Computed values

Formula & Space group & System & Functional & Remark & Result \\
\hline
beta-Si3N4 & P63/m & interstitial Si, charge +3, Cs symmetry & DFT (r2SCAN) & further local modes may be missing & shortest Si–N bond length at the defect 1.743 Å; net spin magnetic moment 1 μ_B \\
germanium & - & nitrogen at a substitutional site complexed with silicon at a substitutional site, at the experimental lattice constant, q = 0, point group Cs & hybrid DFT (HSE06) & - & Si-N bond distance at the defect in the 64-site cell with one k-point 1.798 Å \\
clean (111) surface of rhodium & - & Si atom (bonded to N and 3 C) of intact adsorbed SiMe3(NMe2), surface concentration Γ = 1.01 nm⁻² & r²SCAN+rVV10 & - & Si-N bond distance 1.83 Å; shortest Si–C bond length 1.86 Å; longest Si–C bond length 1.88 Å; height h above the top non-H atom of the adsorbate-free slab 3.4 Å \\
fully oxygen-covered TiN(111), with the O adatoms extending the N sublattice and a third of them carrying H & - & Si atom (in C7H18NSi, which has no bond to the surface; bonded to N and 3 C) of reacted trimethyl(pyrrolidino)silane (turned into C7H18NSi (with H from the slab, with no bond to the surface)), surface concentration Γ = 1.08 nm⁻² & r²SCAN+rVV10 & an idealized termination; other products may be lower & Si-N bond distance 1.83 Å; shortest Si–C bond length 1.85 Å; longest Si–C bond length 1.87 Å; height h above the top non-H atom of the adsorbate-free slab 3.3 Å \\
bare, unpassivated (10-10) AlN & - & Si atom (bonded to 2 N and 2 C) of intact adsorbed SiMe2(NMe2)2, surface concentration Γ = 1.08 nm⁻² & r²SCAN+rVV10 & at best metastable, as a reacted form is lower & Si-N bond distance 1.82 Å; shortest Si–C bond length 1.85 Å; longest Si–C bond length 1.87 Å; height h above the top non-H atom of the adsorbate-free slab 2.9 Å \\
α-cristobalite SiO2(101) with 4.9 single silanols per nm² & - & Si atom (in C4H12NO3Si; bonded to N and 2 C, and to O of the surface) of the adsorbed product of the step O-SiMe2(NMe2)* + O3 → O-SiMe(NMe2)(CH2-OOOH)* (earlier: SiMe2(NMe2)2 binds at O-H and loses NMe2 as HNMe2), coverage 0.61 per nm² & r²SCAN+rVV10 & the product may have lower forms & Si-N bond distance 1.74 Å; shortest Si–C bond length 1.85 Å; longest Si–C bond length 1.89 Å; Si–O bond length to the surface 1.63 Å; height h above the top non-H atom of the adsorbate-free slab 1.6 Å \\